First-principles data

## intermetallic Al3Lu in Pm-3m, Lu-on-Al antisite
PBEsol + dilute-defect thermodynamics results
remark: not checked against measurements
effective energy of formation of the defect at low temperature, stoichiometric crystal: 2.12 eV